Simulation summary

AlN(0001), with NH2 on three in four of the top Al atoms and NH3 on the rest, recoil ejection of Al(NH2) from the surface, kick along the outward normal to the group Al(NH2) as a whole, which has 3 Al-N bonds to the surface and whose Al lies 2.42 Å below the highest atom, 1.00 nm² cell at 0 K, one trajectory after a recoil of 13.92 eV, the departing fragment being the kicked atoms with any ligands that hung on them, less any that have broken away by r2SCAN molecular dynamics (remark: may be off, as the trajectory didn't conserve energy well) => out-of-plane kinetic energy of the departing fragment at 372.81 fs 0.45 eV, out-of-plane kinetic energy of the departing fragment at 416.59 fs 0.32 eV
amorphous In-Ga oxide (In:Ga = 1:2), Ga atom (bonded to 5 O at 1.88 to 2.03 Å), defect-free, quenched sample 5 by r2SCAN with semicore states (remark: such values missed their lab check; a learned potential made the glass) => C_Q (e²qQ/h) of ⁷¹Ga -15.0 MHz
amorphous Ga2O3, O atom (neighbours Ga at 1.81 Å (which has 4 O), Ga at 1.87 Å (5 O), Ga at 2.03 Å (6 O); 3.82 Å from the defect) at interstitial H (charge -1; as H on metal; nearest metals Ga at 1.6 Å, Ga at 1.8 Å, Ga at 2.8 Å, Ga at 2.8 Å and Ga at 3.0 Å) by HSE06 ΔSCF on r2SCAN geometries (remark: not checked against measurements; a learned potential made the glass; usually not the lowest form at this charge; includes a lasting rearrangement of the glass; without the cell's charged background, about 0.2 eV higher per unit of positive charge) => ΔBE(O 1s) relative to the O mean in the defect-free film 0.24 eV
interstitial O near the interface of Al2O3 on Ga-terminated GaAs(001), 0.7 Å into the GaAs from interface 2, the lower cation-terminated (001) face of GaAs against Al2O3, bonded to 4 Al at charge 0, bonded to 2 Al at charge -2 by HSE (remark: one site in one model; shallow levels aren't counted; the defect moves or rebonds away from this site; its depth differs with its charge) => stable charge state at the VBM of GaAs 0.00 e, stable charge state at the CBM of GaAs -2 e
bilayer of H-WSTe (S-W-Te from the bottom) on H-WSTe (Te-W-S from the bottom) sliding from AbA BcB to AbA CaC stacking, site order: bottom to top, uppercase = anion by optB86b-vdW (remark: not checked against measurements; sensitive to the choice of valence shells) => Eb 25.26 meV/Å², potential energy barrier for sliding one layer over the other 17.84 meV per unit cell, barrier height per unit area along the sliding path 1.843 meV/Å², critical shear stress for interlayer sliding 483 MPa
amorphous Y2Si2O7, one Ne atom, at one cell's bottleneck, in a ring of 2 Y, 3 Si and 5 O atoms, centred 1.22 Å from the nearest atom of the undisturbed glass, closest contact Ne to O 2.34 Å by r2SCAN on r2SCAN+rVV10 geometries (remark: not checked against measurements; a learned potential made the glass; bonds of the glass change) => permeation activation energy EP (maximum along the most favorable pathway through the glass, measured from the free gas) 2.19 eV, diffusion energy barrier ΔE_diff (top of the easiest pathway through the glass, with the lowest-energy site as zero) 2.05 eV
4H-SiC (space group P63mc, #186), complex of a substitutional chlorine impurity at the carbon site and a substitutional arsenic impurity at the silicon site, 4H polytype, charge -1, spin 1/2, on the hexagonal site of C and the hexagonal site of Si, about C1 symmetry, nucleus: Cl with 2 Si at 2.12 to 2.40 Å, part of the defect, 2.4 Å from the atom with the most spin by r2SCAN on HSE06 geometries => eQV_zz/h for ³⁵Cl -23.3 MHz, spin density integrated over the atom's Voronoi cell 0.019 electrons
FSG (SiOF) with 7 at.% F (modeled as Si36F8O68), reaction Si-O + HBr → Si-Br + H-O of one molecule with one Si-O bond, a single typical 1.62 Å bond between the attacked Si (bound to 4 O) and the leaving O (bound to 2 Si, bond angle 150°) by rev-vdW-DF2 on r2SCAN+rVV10 geometries (remark: not checked against measurements; the glass is a bond-switching model) => pre-reaction complex (PRC) formation energy from the free gas molecule and the empty glass host -0.07 eV
Ga-Zn-O in the amorphous phase (Ga:Zn at. ratio 2:1), O atom (of a hydroxyl; neighbours Ga at 1.93 Å (which has 5 O), Zn at 2.18 Å (5 O), Zn at 2.24 Å (5 O); H at 0.971 Å; 0.97 Å from the defect) at interstitial H (charge +1; as a hydroxyl; nearest metals Ga at 2.3 Å, Zn at 2.6 Å, Zn at 2.6 Å, Ga at 3.0 Å and Zn at 3.3 Å), smeared by 1 eV, energy axis anchored to the peak position measured for ZnO by r2SCAN with half a core hole (remark: not checked against measurements; a learned potential made the glass) => σ_peak (O K-edge absorption, 1st of 3 peaks) 1.74 Mb, O K-edge absorption cross section at the 2nd of 3 peaks 0.86 Mb, σ_peak (O K-edge XAS, peak 3 of 3) 0.67 Mb
reaction Ge(OH)2F-GeH3 + OH⁻ (Ge-Ge cleavage, aqueous, Ge cluster model), 3 extra explicit H2O, [etchant] = 1 M, associative pathway by ωB97M-V/C-PCM//B3LYP-D4 (remark: this method missed its lab check; the change with temperature is unreliable; ωB97M-V's barriers for Ge and SiGe are far above those from measured etch rates) => log10 of the Eyring rate constant per bond (s⁻¹) at 80 °C and 1 M etchant -0.1
a-InGaZnO (In:Ga:Zn = 2:3:1), O atom (bonded to 3 Ga at 1.85 to 2.00 Å), no defects, quench #6 by r2SCAN with semicore states (remark: such values missed their lab check; a learned potential made the glass) => nuclear quadrupole coupling constant C_Q of ¹⁷O 5.89 MHz
a-InGaZnO (In:Ga:Zn = 4:1:1), O atom (neighbours Zn at 1.96 Å (which has 4 O), In at 2.12 Å (5 O), In at 2.20 Å (6 O), In at 2.24 Å (5 O)), defect-free cell from quench 5, reconstructed into a lower-energy geometry, 1 eV spectral smearing, energy scale anchored to the experimental peak of ZnO by r2SCAN with a full core hole (remark: not checked against measurements; a learned potential made the glass) => σ_peak (O K-edge absorption, 1st of 2 peaks) 1.30 Mb, O K-edge absorption cross section at the 2nd of 2 peaks 0.61 Mb
cubic Y2O3 (space group Ia-3), Hf on Y's site next to Si on Y's site, in its lowest form at each charge by HSE (remark: the supercell may bias an open shell's anisotropy; not checked against measurements) => minimum dE_f/dε over defect orientations for biaxial tensile strain in the (001) plane, q = -1, EF at the VBM -70 meV/%, largest (most positive) strain derivative of the formation energy among defect orientations, (001) biaxial tension, charge state -1, Fermi level at the valence band maximum 89 meV/%, strain sensitivity of the defect formation energy under [110] uniaxial tensile stress, signed minimum over orientations (q = -1, Fermi level at VBM) -44 meV/%, max. dE_f/dε over orientations (uniaxial stress ∥ [110], tensile ε > 0, q = -1, EF = E_VBM) 100 meV/%
surface reaction CCHCHCHCO_ads → CHCHCHC_ads + CO_ads over Ir(100) by harmonic transition-state theory on optB88-vdW//rev-vdW-DF2 (remark: the same calculation in rev-vdW-DF2 missed its lab check on barriers) => log10 k_fwd (s⁻¹) at 200 °C 10.2, log10 k_fwd (s⁻¹) at 300 °C 10.7, log10 k_fwd (s⁻¹) at 400 °C 11.1, log10 of the backward rate constant in site⁻¹ s⁻¹ at 300 °C and unit coverages 0.9
bare Mo(110), band of the antisymmetric deformation of CH3 bonded to Mo and Si (mixed with the umbrella of CH3 bonded to Mo and Si; the lower in wavenumber of 2 such; one mode per cell) at the reacting site after the step SiHMe3 → SiMe3* + H*, 1.1 nm² cell by GGA-PBEsol (remark: not checked against measurements; the product may have lower forms) => IIR per cell (E ⊥ surface) 0.0 km/mol
aqueous-phase silicon–nitrogen bond scission by H2PO4⁻ in silicon oxynitride modeled as the Si(OSiH3)2(NH2)-NHSiH3 cluster, 3 extra explicit H2O, [etchant] = 1 M, associative pathway by B3LYP-D4/C-PCM (remark: this method missed its lab check; probably overstates the barrier, as another protonated group would leave first; ωB97M-V's Si-N barriers are far below those from measured etch rates) => Gibbs free energy increase at 25 °C between the two points that define the ωB97M-V barrier 25.4 kJ mol⁻¹
S adsorbed on clean Ge(100)-p(2×2) with tilted dimers, 6.3 atoms/nm², removal of one surface atom as GeS(g), periodic surface cell, 1.28 nm² in area by HSE06//r2SCAN+rVV10 (remark: not checked against measurements; a rebuilt layer, which a real surface needn't reach; an upper bound) => lowest-energy removal cost among the sites examined, any ligands taken off the surface 2.14 eV
gaseous SnF2(OH)2, name: difluorodihydroxotin by binary-encounter-Bethe (BEB) theory on Hartree-Fock orbitals with an ωB97M-V threshold (remark: this method missed its lab check) => total electron-impact ionization cross section at the peak 8.08 Å²
SiH2N(CH3)2(a) → N(CH3)2(a) + SiH2(a), CoSi2(110), Co/Si termination by RPBE//rev-vdW-DF2 (remark: the saddle has no imaginary mode on a rigid slab; the barrier may be too low, as DFT didn't follow the whole path) => activation energy from the adsorbed reactant 0.72 eV
wet chemical oxidation of the Si-Ge bond in SiGe (cluster model SiH(OH)2-GeH3) by ClO⁻ in water, microsolvated by 3 additional H2O, c(etchant) = 1 mol/L, oxidation in multiple steps by LC-ωPBE-D3(BJ)/SMD//B3LYP-D4 (remark: this method missed its lab check) => reactant-complex free energy at 25 °C, referenced to the free reactants 17.7 kJ mol⁻¹, G(TS1) − G(separated reactants) for Si–O formation at 25 °C 38.1 kJ mol⁻¹, Gibbs free energy of the intermediate (adduct) relative to the separated reactants at 25 °C 33.6 kJ mol⁻¹, ΔG of TS2 relative to the separated reactants (Ge–O formation, Si–Ge and O–Cl cleavage, 25 °C) 55.4 kJ mol⁻¹, ΔG of the product complex vs. separated reactants (25 °C) -433.3 kJ mol⁻¹
(-111) surface of monoclinic HfO2, originally clean, then F-substituted (O replaced by 2 F, 3.1 per nm²), recoil ejection of HfF from the surface, kick along the outward surface normal applied to HfF as a unit, bridging ligands included, 4 Hf-O, 2 Hf-F and 1 F-Hf surface bonds, Hf 1.78 Å beneath the topmost atom, 1.31 nm² supercell, T = 0 K by PBEsol on r2SCAN geometries (remark: not checked against measurements) => single-point removal energy of neutral HfF with no geometry optimization 21.47 eV
OH-terminated α-cristobalite SiO2(101) with 4.9 single Si-OH groups per nm², loss peak (mostly the O-H stretch of hydrogen-bonded OH bonded to Si; the lower in wavenumber of 2 such) in the infrared difference spectrum (after less before, reacting groups only, field normal to the surface, 20 cm-1 line width) of the step Sn-O-H* + HfCl4 → Sn-O-HfCl3* + HCl (earlier: SnCl4 binds at O-H and loses Cl as HCl, then H2O replaces the grafted group's Cl with OH, releasing HCl (three times)), computational cell 1.6 nm² in area by r2SCAN+rVV10 (remark: such values missed their lab check in r2SCAN+rVV10; the product may have lower forms) => vibrational frequency in the harmonic approximation 3368 cm⁻¹
HfSiO4 (space group I41/amd, #141), complex of the hydrogen interstitial and a substitutional yttrium impurity at the hafnium site, q = -1, S = 1/2, approximately C1 symmetry by r2SCAN on HSE06 geometries (remark: this charge is never the stable one) => integrated spin density summed over all H sites 0.58 electrons, integrated spin density summed over all Hf sites 0.03 electrons, integrated spin density summed over all O sites 0.40 electrons, integrated spin density summed over all Si sites 0.00 electrons, integrated spin density summed over all Y sites 0.00 electrons
aqueous-phase H2PO4⁻ attack cleaving the Si–O linkage of a Si(OH)3-OAs(OH)2 cluster representing arsenic-doped oxide, 3 extra explicit H2O, [etchant] = 1 M, associative pathway by ωB97M-V/C-PCM//B3LYP-D4 (remark: this method missed its lab check) => reactant-complex free energy at 25 °C, referenced to the free reactants -6.7 kJ mol⁻¹, G(TS1) − G(separated reactants) for Si–O formation at 25 °C 30.3 kJ mol⁻¹, Gibbs free energy of the intermediate (adduct) relative to the separated reactants at 25 °C 11.1 kJ mol⁻¹, ΔG‡ of the second TS (Si–O scission with H transfer, 25 °C) measured from the separated reactants 48.5 kJ mol⁻¹, ΔG of the product complex vs. separated reactants (25 °C) -4.7 kJ mol⁻¹